amorphous InGaZnO4 (cooled at 3 K/ps), Ga atom (with a share of the trapped electrons; neighbours O at 1.87, 1.93 and 1.98 Å; nearest metal Zn at 2.39 Å; 4.47 Å from the defect) at interstitial H (charge -1; as a hydroxyl; nearest metals Ga at 2.4 Å, Zn at 2.5 Å, Zn at 2.6 Å, In at 2.7 Å and In at 2.8 Å) by DFT (r2SCAN) (remark: such values missed their lab check; a learned potential made the glass; metals trap two of the electrons, and in HSE06 such forms are almost never as stable as charge +1; includes a lasting rearrangement of the glass) -> ⁷¹Ga quadrupolar coupling constant C_Q -21.2 MHz, η (EFG) 0.70